Calculated properties

beta-AuTi<sub>3</sub> / rSCAN (remark: doubtful: it includes the strain energy of another functional's geometry) / formation energy: -0.4 eV/atom
ScRbSeS [Pm], 1/1 SL / WC (remark: doubtful: it includes the strain energy of another functional's geometry) / formation energy: -1.7 eV/atom
Y3AsTe2 [P-3m1] / DFT-r2SCAN / formation energy: -1.7 eV/atom
Sn<sub>2</sub>In<sub>2</sub>SrBaH<sub>2</sub> [Pm], 1/1 SL / DFT-PBEsol / formation energy: -0.5 eV/atom
SnY [Cmcm] / vdW-DF-C09 (remark: doubtful: it includes the strain energy of another functional's geometry) / formation energy: -0.9 eV/atom
Ru2BiSb [P21/c], 2 + 2 superlattice / SevenNet-0 (machine-learned potential) / formation energy: 0.0 eV/atom
BaPtSnGe2 [I4mm] / MS2 (remark: doubtful: it includes the strain energy of another functional's geometry) / formation energy: -0.7 eV/atom
MoVTi<sub>8</sub> [P4/n], 2/2 SL / PET-MAD-S 1.6 (machine-learned potential) / formation energy: 0.0 eV/atom
SnGaAu<sub>2</sub>Ba<sub>2</sub> [Pmc2<sub>1</sub>], 1/1 SL / DFT-PBEsol / formation energy: -0.7 eV/atom
InAlAg<sub>2</sub>Se<sub>4</sub> [P2<sub>1</sub>], 2/2 SL / SCAN+rVV10 (remark: doubtful: it includes the strain energy of another functional's geometry) / formation energy: -0.5 eV/atom
PtNiNb<sub>2</sub>Ge<sub>2</sub> [P2<sub>1</sub>/c], 2/2 SL / DFT-PBEsol / formation energy: -0.6 eV/atom
AlPtCoMn [F-43m] / PET-OMat-S (machine-learned potential) / formation energy: -0.6 eV/atom
PdVTa [P4mm], 1/1 SL / PET-OMat-S (machine-learned potential) / formation energy: -0.2 eV/atom
TaLaO<sub>4</sub> [P2/c] / BLYP (remark: doubtful: it includes the strain energy of another functional's geometry) / formation energy: -3.5 eV/atom
TaPd2Ni [I4/mmm] / BEEF-vdW / formation energy: -0.4 eV/atom
BaBiN3 [Pm-3m] / DFT-PBEsol / formation energy: 0.8 eV/atom